Calculated properties

hydrogen bromide phase III, ε_biax = -2.4% in the (001) plane by r2SCAN → hole mass (harmonic mean over directions) 1.115 m_e